r2SCAN+rVV10 run on Si(111) terminated with one H per outermost Si atom, etch step (*Si)GeH3 + HF(g) → *SiH + GeH3F(g) (HF breaking the last Ge-Si back bond), simulation cell with a 1.15 nm² cross-section parallel to the surface (remark: not checked against measurements) finished: binding energy of the reactant on the surface before reaction (negative if bound) = -0.16 eV, energy of the separated products relative to the separated reactants = -0.04 eV, final-state energy before desorption, relative to the separated reactants = -0.15 eV, E_des of the gaseous product = 0.11 eV
rev-vdW-DF2//r2SCAN+rVV10 run on hydroxylated α-cristobalite SiO2(101) surface with a single-silanol density of 4.9 OH/nm², etch step (*NH)3SiF + HCl(g) → (*NH)2SiClF + *NH2 (HCl breaking the Si-N back bond; NH in place of three of the site's O neighbours), simulation cell with a 1.63 nm² cross-section parallel to the surface (remark: not checked against measurements) finished: binding energy of the reactant on the surface before reaction (negative if bound) = -0.47 eV, reaction energy ΔEr from the isolated reactants to the product = 0.24 eV, lowest reaction energy found among the sites, separated reactants to product = -0.13 eV